Calculated properties

hydroxylated monoclinic HfO2(001) surface (7.6 bridging OH/nm²), surface Hf atom (bonded to 6 O, and to N of the adsorbate; 1.0 Å below the adsorbate-free surface's top heavy atom) beside intact adsorbed HfCp(NMe2)3, coverage 0.95 per nm²
functional: r²SCAN+rVV10
remark: partly dissociated, with a bond stretched by over 18%; at best metastable, as a reacted form is lower
shortest bond length Hf-O: 2.02 Å
longest bond length Hf-O: 2.29 Å
bond length Hf-N (to the adsorbate): 2.34 Å